First-principles data

Crystal & Symmetry & Functional & ΘD (elastic) [K] \\
\hline
Sc3AlN4 & Pm-3m & RPBE & 893.0 \\